| Crystal | Space group | Functional | Formation energy [eV per atom] | experimental value |
|---|---|---|---|---|
| orthorhombic BeTi3B4C | Amm2 | r²SCAN | -0.88 | - |
| hexagonal PtSrSb | P-6m2 | r2SCAN+rVV10 | -1.06 | - |
| trigonal WAlLaO6 | P312 | r²SCAN | -3.07 | - |
| rhombohedral CaSnC2O6 | R-3 | HSE06 | -1.80 | - |
| K2HfReO6 | R-3m | r2SCAN+rVV10 | -2.45 | - |
| LiNbO3-type TiMgO3 | - | r2SCAN+U | -3.23 | TiMgO3 (geikelite, R-3): formation enthalpy = -1572.8 kJ/mol (298.15 K) |
| triclinic S2AsCl3 | P-1 | rev-vdW-DF2 | -0.47 | - |
| Mn2SnO6 | P-31m | r2SCAN+U | -1.88 | - |
| tenorite (CuO) | - | r2SCAN+U | -0.80 | formation enthalpy = -156.1 kJ/mol (tenorite, 298.15 K) |
| hexagonal Zn2Ag6Si | P-62m | r²SCAN | 0.04 | - |
| hexagonal SnMn3Ge2 | P6/mmm | r²SCAN | -0.07 | - |
| cubic Pt4TiSc3 | Im-3m | PBEsol | -1.08 | - |
| K5CuO2(O2) | Cc | r2SCAN+U | -1.20 | - |
| B3AsSe2 | P63mc | r2SCAN+rVV10 | -0.15 | - |
| tetragonal PbNb6TaZr2 | P4/mmm | r²SCAN | -0.03 | - |
| hexagonal OsRe2 | P63/mmc | r2SCAN+rVV10 | 0.02 | - |